1. interstitial F at the Σ5 (310)[001] symmetric tilt grain boundary in fluorite NiSi2, one solute atom per 0.92 nm²: DFT (r2SCAN) (remark: not checked against measurements) segregation energy from an interstitial site in bulk NiSi2 (negative if bound) (most stable site) -2.40 eV
2. interstitial C at the metastable form of the coincidence interface of Si-terminated NiSi2(111) with N-terminated TiN(111), most stable interstitial site, one solute atom per 0.88 nm², matched at 7:12 surface cells, rotated by 10.9°, TiN strained by -2.8% and -2.8%: DFT (r2SCAN) (remark: not checked against measurements; an idealized interface, with no sites tried inside the TiN; the clean interface may be only metastable) segregation energy from an interstitial site in bulk NiSi2 (negative if bound) -2.33 eV
3. C (interstitial) at the NiSi₂/3C-SiC coincidence interface ((111)∥(111), both Si-terminated), solute coverage 1 atom per 1.13 nm², 9:13 coincidence cell, 13.9° rotation, SiC strained 2.9% and 2.9%: DFT (PBEsol) (remark: not checked against measurements; an idealized interface, with no sites tried inside the SiC) segregation energy from an interstitial site in bulk NiSi2 (negative if bound) (most stable site) -1.62 eV